First-principles data

| crystal | symmetry | theory | total magnetic moment per atom [μ_B/atom] |
|---|---|---|---|
| RaTeI | P4bm | DFT (r2SCAN) | 0.00 |
| LiRh2Pb | Fm-3m | DFT (PBEsol) | 0.00 |
| Li$_2$MgSbH | P4/mmm | hybrid DFT (HSE06) | 0.00 |
| LiRu | Pm-3m | DFT (r2SCAN) | 0.79 |
| KZn(BH₄)Cl₂ | P2₁/m | r²SCAN+rVV10 | 0.00 |
| Heusler Ru$_2$TaAl | - | DFT (r2SCAN) | 0.00 |
| ScMgP8 | C2 | DFT (PBEsol) | 0.00 |
| TlIn3Br4 | Pmmn | optB86b-vdW | 0.00 |
| Ga$_2$MoO$_6$ | P321 | r²SCAN+U | 0.00 |
| BaSn$_4$Te$_3$S$_2$ | R-3m | DFT (r2SCAN) | 0.00 |
| AlPO$_4$ | I-43d | r²SCAN+rVV10 | 0.00 |
| LiBiS$_2$ | I4$_1$/amd | r²SCAN+rVV10 | 0.00 |
| ZrGeO4 | I41/a | DFT (r2SCAN) | 0.00 |
| Y$_5$Ru$_2$ | C2/c | DFT (PBE) | 0.00 |
| Zr$_5$Si$_3$B | P6$_3$/mcm | DFT (r2SCAN) | 0.00 |
| LiGaF$_4$ | Cmmm | r²SCAN+U | 0.00 |